DFT results

Crystal; Space group; Method; Atomic volume [Å^3/atom]
triclinic barium sulfide (Ba2S3); P-1; DFT-PBEsol; 29
Mo4AlSnC2; P-6m2; DFT-PBEsol; 14
orthorhombic intermetallic BaAgAuGa2; Imm2; vdW-DF2; 27
SrMg7O8; P3m1; r2SCAN0+SOC; 13